First-principles data

Compound  Space group  System  Theory  Remark  Result
AcAu$_{3}$Zn$_{2}$  Cmcm, No. 63  -  DFT-r2SCAN  -  calculated density 12.53 g/cm³; energy above the convex hull of competing phases -23 meV per atom; cohesive energy of the solid 3.40 eV/atom; density of states at the Fermi level 0.31 per eV per atom
Sr₂RhHfO₆  C2/m  -  DFT-r2SCAN  -  atomic volume 12.8 Å^3/atom
Na$_{6}$MgO$_{4}$  P6$_{3}$mc, No. 186  -  DFT-HSE06  -  computed band gap 3.75 eV
Ir$_{2}$MnGa(110) surface  Fm-3m, No. 225  -  DFT-r2SCAN  -  surface formation energy 2.08 J/m2
ZnGa$_{2}$SiAs$_{4}$  I-42m, No. 121  -  G0W0 with the Wannier-Mott model (from r2SCAN)  with the binding by the Wannier-Mott model  computed optical gap E$_{opt}$ from G_0W_0 plus the Bethe-Salpeter equation 1.79 eV; G0W0-BSE energy of the first direct exciton 1.79 eV
BaCa$_{6}$O(PO$_{4}$)$_{4}$(12-32) surface  R-3m, No. 166  -  DFT-r2SCAN  perhaps lowered by a distortion  surface formation energy 0.95 J/m2
Ba$_{15}$Hf$_{16}$SnO$_{48}$  I4mm, No. 107  -  r2SCAN0  -  computed band gap 5.54 eV
Sc$_{2}$TiO$_{5}$  Cmc2$_{1}$, No. 36  Sc$_{Ti}$ center  the study of a defect in HSE06 (with r2SCAN's lattice and size correction)  -  E$_{C}$ − E$_{D}$ (HSE06) 4.07 eV; E$_{A}$ − E$_{VBM}$ of the defect (HSE06) 0.96 eV; HSE06 ionization energy of the deepest defect level, measured from the nearer band edge 0.96 eV